{"formula": "RbKSeO₃", "sg": "P3̄m1", "xc": "DFT (r2SCAN)", "field gradient Vzz (O) [×10²¹ V/m²]": 13.4, "field gradient's asymmetry (O)": 0.08, "quadrupole coupling size (O) [MHz]": 8.29, "highest NQR line (O) [MHz]": 2.48}
{"formula": "Fe₂PdCl₈", "sg": "C2/m", "xc": "hybrid DFT (HSE06)", "theoretical least direct gap [eV]": 2.87}
{"formula": "LiCm(CO3)2", "sg": "C2/c", "xc": "hybrid DFT (HSE06)", "theoretical band gap [eV]": 6.21}
{"formula": "Ba₈SbP₃I₄", "sg": "R3̄m", "xc": "r2SCAN+rVV10", "volume [Å³ per atom]": 41.3}